Simulation summary

## BaSrLaTaO6 [Cm, no. 8]
DFT-HSE06 results
lowest optical phonon at the zone centre (negative if imaginary): 27.36 cm⁻¹

## BaPt2Li4 [I4/mmm, no. 139], constrained to the BaPt2Au4 lattice
HSE03 results
density of states within about 0.2 eV of the Fermi level: 0.479 states/eV per atom

## ScRhAu2 [P4/mmm]
DFT-PBEsol results
lowest optical phonon at the zone centre (negative if imaginary): 98.86 cm⁻¹
resistivity from phonons at 300 K (in the basal plane): 14.38 μΩ cm
resistivity from phonons at 300 K (along c): 28.90 μΩ cm
electron-phonon coupling constant λ: 0.150
electrons' mean free path at 300 K: 38.57 nm

## KNaBa2Br6 [R3, no. 146], +0.75% isotropic strain within the (0001) plane
DFT-PBEsol results
static dielectric constant: 6.3

## Rh2AgIn [P4/mmm, no. 123]
DFT-HSE06 results
elastic constant C13: 140.1 GPa
elastic constant C33: 167.7 GPa
elastic constant C44: 99.13 GPa
Poisson's ratio (Hill average): 0.348

## BeZn4Se2Te3 [Cm]
PBE0 results
volume: 25.1 Å³ per atom

## Sr2LaBiO6 [R-3, no. 148], constrained to the Ca2LaBiO6 lattice
LDA (VWN) results
calculated smallest direct gap: 2.903 eV

## K2HgBr3Cl [Cm]
PET-OMat-S+D3(BJ) (machine-learned potential) results
volume: 32.4 Å³ per atom

## InAl2 [R-3m, no. 166]
OFR2 results
formation energy: 0.23 eV per atom

## Zr2InZn6 [P6/mmm]
SG4 results
volume: 17.0 Å³ per atom

## Ti2MoAu [Fm-3m, no. 225]
DFT-HSE06 results
elastic constant C44: 74.57 GPa
Poisson's ratio (Hill average): 0.325
longitudinal speed of sound in a polycrystal: 5.276 km/s
transverse speed of sound in a polycrystal: 2.687 km/s
elastic Debye temperature: 356.7 K

## BiSb3S4Te2 [Cm], +2% uniaxial strain along [010]
r²SCAN+D3(BJ) results
calculated band gap: 0.73 eV

## Ta3AgAu2 [C2/m, no. 12]
vdW-DF2 results
density of states within about 0.4 eV of the Fermi level: 0.805 states/eV per atom

## In3AlAs2Sb2 [Pmm2, no. 25]
r²SCAN+SOC results
formation energy: -0.32 eV per atom

## C49 HfSi2 [Cmcm, no. 63]
OFR2 results
density of states within about 0.2 eV of the Fermi level: 0.247 states/eV per atom

## CaAl2P2 [R-3m]
DFT-PBEsol results
shear modulus (Hill average): 46.48 GPa
Young's modulus (Hill average): 114.5 GPa
elastic constant C11: 146.4 GPa
elastic constant C12: 33.49 GPa
elastic constant C13: 37.94 GPa
elastic constant C33: 128.5 GPa

## CsMg4PAs2 [P4/mmm], at 3 GPa
DFT-PBEsol results
lowest optical phonon at the zone centre (negative if imaginary): 62.19 cm⁻¹

## Ba2LaRuO6 [R-3, no. 148], -0.75% isotropic strain within the (0001) plane
DFT-HSE06 results
remark: not the ground state
lowest optical phonon at the zone centre (negative if imaginary): -26.27 cm⁻¹

## LuTaO4 [P2/c, no. 13], under uniaxial strain of +1.6% in the [010] direction
optB86b-vdW results
calculated band gap: 4.41 eV

## TiSn2O6 [P-31m]
PBEsol+DMFT results
largest lasting moment of a d shell in the paramagnet: 0.021 μB
largest instantaneous moment of a d shell: 1.132 μB

## LaNi3Zn2 [Cmmm]
DFT-HSE06 results
formation energy: -0.32 eV per atom

## Cs6AgAu3I2 [I4mm, no. 107]
AM05 results
hole mass (harmonic mean over directions): 0.382 m_e
energy of mixing from Cs3Au2I and Cs3Ag2I in the P4/mmm structure: 1.826 meV/atom

## VAu2 [Immm]
DFT-HSE06 results
remark: not the ground state; doubtful: it relaxed to a cell whose proportions differ from the given one's by over 8%; without LO-TO splitting
highest zone-center phonon: 206 cm⁻¹

## RbK2ScBr6 [R3, no. 146]
DFT-PBEsol results
lowest optical phonon at the zone centre (negative if imaginary): 36.85 cm⁻¹
mean electronic relative permittivity: 2.897
long-wavelength refractive index (mean over directions): 1.702
birefringence (extraordinary less ordinary index): -0.001

## Mo2ZrCN2 [P3m1, no. 156]
DFT-r2SCAN results
density of states within about 0.2 eV of the Fermi level: 0.482 states/eV per atom

## Zn2SSe [Cm, no. 8]
DFT-r2SCAN results
formation energy: -0.91 eV per atom

## In8SnPb [C2/m, no. 12], -2.4% (010) biaxial strain, out-of-plane dimension fixed
r²SCAN+SOC results
density of states within about 0.2 eV of the Fermi level: 0.410 states/eV per atom

## MgAl2Se4 [I-4]
vdW-DF3-opt2 results
calculated band gap: 2.60 eV

## BaMg2O3 [Immm], +0.8% biaxial strain in the (100) plane
DFT-PBEsol results
energy relative to the unstrained cell: 0.841 meV/atom
mean in-plane stress, positive in tension: 1.467 GPa

## BaPb2SnTe4 [P4/mmm, no. 123]
DFT-r2SCAN results
volume: 36.8 Å³ per atom

## Sn2Si3Ge3 [Pm]
DFT-r2SCAN results
remark: doubtful: the gap is so narrow that the bands may be inverted
hole mass (harmonic mean over directions): 0.103 m_e

## ZrPtSSe3 [Pm, no. 6]
rVV10 results
remark: doubtful: the gap is so narrow that the bands may be crossed or inverted
calculated smallest direct gap: 0.396 eV